Calculated properties

Q: What does DFT (LDA) give for BaCaS2 (barium calcium sulfide) [R-3m]?
A: The calculated E_gap is 1.72 eV.

Q: What does HISS give for ZnAl2SnN4 (zinc aluminum tin nitride) [I-4] (on the lattice of ZnGa2SnN4)?
A: The calculated E_gap is 3.58 eV.

Q: What does rev-vdW-DF2 give for LaYBi2 intermetallic [R-3m]?
A: The calculated E_gap is 0.00 eV.

Q: What does DFT-PBEsol give for GaAlB2N4 [Amm2] (-2.25% biaxial strain in the (001) plane, other dimensions held)?
A: The calculated E_gap is 2.84 eV.

Task: estimate the HSE06+D3 result for Ca2Al2Se5 (calcium aluminum selenide) [P-3m1] (remark: doubtful: two programs disagree under rev-vdW-DF2).
Answer: calculated E_gap 1.71 eV

Q: What does r²SCAN+SOC give for Ti2TaMoNb2C6 [C2]?
A: The calculated E_gap is 0.00 eV.

Task: estimate the HISS result for ScAlN2 (scandium aluminum nitride) [Pmm2].
Answer: calculated E_gap 2.59 eV

Q: What does r²SCAN+D3(BJ) give for AgCdI3 (silver cadmium iodide) [C2/m]?
A: The calculated E_gap is 2.15 eV.

Task: estimate the DFT-HSE06 result for Ga2AsSb [P3m1] (at 8 GPa).
Answer: calculated E_gap 0.38 eV
Experiment gives GaAs0.5Sb0.5 (alloy, F-43m) at ambient pressure a band gap of 0.81 eV.

Task: estimate the DFT-HSE06 result for TaW3Mo4 intermetallic [Pmmm] (+0.75% biaxial strain in the (100) plane).
Answer: calculated E_gap 0.00 eV

Task: estimate the DFT-r2SCAN result for AgAu2TeSe3I [Cm] (-1.5% uniaxial strain along [001]).
Answer: calculated E_gap 0.91 eV

Q: What does DFT-HSE06 give for CoPdSn2 intermetallic [P-3m1] (on the lattice of CoCuSn2)?
A: The calculated E_gap is 0.00 eV.